Computed values

Task: estimate the r2SCAN result for IrCuPt4 (space group I422).
Answer: bulk resistivity × MFP, c direction 7.908 10⁻¹⁶ Ω m²